BeRbCsF4 (space group P21/m) by DFT (r2SCAN) => formation energy -3.29 eV atom⁻¹